* Co3Ir4Ru(110) slab in #123, 7.5 Å thick film: DFT-r2SCAN (remark: doubtful) density of states within about 0.2 eV of the Fermi level 0.985 states/eV per atom, spin polarisation near the Fermi level -37.60 %, largest spin moment on one atom 2.192 μB
* Cs2ScAgF6 in Fm-3m: DFT-PBEsol bulk modulus 49 GPa
* CuYS2 in #14: DFT-r2SCAN lattice constant a 6.371 Å, lattice constant b 6.989 Å, lattice constant c 6.729 Å
* Pd5Pt in #12: MACE-MPA-0 (machine-learned potential) (remark: without LO-TO splitting) top optical phonon 207 cm-1
* MnCaSb2(100) slab in #129, 10.7 Å thick film: rev-vdW-DF2 (remark: not the ground state) net moment 0.64 μB/atom
* Ag6SiSO8 in #141, mercury-on-silver substitution (5-fold site), 1 of 12 replaced: r²SCAN+D3(BJ) substitution energy 0.27 eV
* PtNi2IrSc2 in #12: LDA (VWN) density of states within about 0.4 eV of the Fermi level 0.886 states/eV per atom
* CdAs2 in I4122, Cu substituting for Cd, 1 in 8: DFT-PBEsol substitution energy 0.97 eV
* La6IrO12 in R-3, neutral O vacancy (next to 1 Ir), 38-atom cell, from the pure elements: vdW-DF-C09 (remark: doubtful: it includes the strain energy of another functional's geometry) defect formation energy 3.42 eV
* V2HfBaO8 in #164, molybdenum-on-vanadium substitution, 1 of 6 replaced: DFT-PBEsol substitution energy 2.55 eV
* Pd2YLa in #123, neutral lanthanum vacancy, relative to the pure elements, supercell of 32 atoms: DFT-HSE06 (remark: doubtful: it includes the strain energy of another functional's geometry) defect formation energy 1.04 eV
* SnV8 in #139: PET-OMAD-S (machine-learned potential) volume 13.9 Å³/atom